First-principles data

Co<sub>4</sub>Cr<sub>3</sub>Ge<sub>2</sub> in P-3m1, No. 164 / PET-OMat-S (machine-learned potential) / formation energy per atom -0.04 eV/atom
MgCdHf2O6 in Amm2 / BEEF-vdW / hole effective mass (harmonic mean over directions) 0.902 m_0 / highest phonon frequency at q = 0 for the cell used in the calculation 674.4 1/cm
alpha-titanium in P6<sub>3</sub>/mmc, No. 194, under biaxial strain of +2.4% in the (10-10) plane / EAM (force field) / strain energy 10.60 meV atom⁻¹ / average in-plane stress (tensile positive) 3.836 GPa
Al<sub>2</sub>Ga<sub>2</sub>InP<sub>3</sub>Sb<sub>2</sub> in Cm, No. 8 / BEEF-vdW / formation energy per atom -0.29 eV/atom
PdMo<sub>2</sub>Ti<sub>3</sub> in P4/mmm, No. 123 / PET-MAD-S 1.6 (machine-learned potential) (remark: without LO-TO splitting) / highest optical phonon frequency at Γ 286 1/cm
BiRuV in F-43m, No. 216 / TASK / hole effective mass (harmonic mean over directions) 0.730 m_0
AgGdO in P4/nmm, No. 129 / MACE-MPA-0 (machine-learned potential) / bulk modulus B 68 GPa
Cd<sub>2</sub>Pb<sub>3</sub>S<sub>3</sub>Te<sub>2</sub> in R3m, No. 160 / GGA-PBEsol / formation energy per atom -0.43 eV/atom
InGd<sub>2</sub>CaS in P4/mmm, No. 123 / HSE (remark: not the ground state) / bulk modulus B 55 GPa
MgCd3Te4 in Amm2 / LC-ωPBE / volume 33.1 Å³ per atom
TaLaAs in P4/nmm, No. 129 / MS-PBEl / volume 22.6 Å³ per atom
InGaY<sub>3</sub>N<sub>5</sub> in Imm2, No. 44 / PET-OMat-S+D3(BJ) (machine-learned potential) / volume 13.3 Å³ per atom
ZnPd<sub>3</sub>Al<sub>2</sub> in P4/mmm, No. 123 / r²SCAN / formation energy per atom -0.81 eV/atom
Al<sub>2</sub>In<sub>2</sub>NP<sub>3</sub> in Pmm2, No. 25, ε_[010] = +1.5%, uniaxial / HSE / distance from phosphorus to the furthest atom in its first coordination sphere 2.521 angstrom / mean lateral strain ε<sub>lat</sub> -0.417 %
Ag4SnSb in P4/mmm / PET-MAD-S 1.6 (machine-learned potential) (remark: without LO-TO splitting) / highest optical phonon frequency at Γ 147 1/cm
AlTe (aluminum monotelluride) in F-43m, No. 216 / HSE06+D3(BJ) (remark: doubtful: it includes the strain energy of another functional's geometry) / formation energy per atom 0.22 eV/atom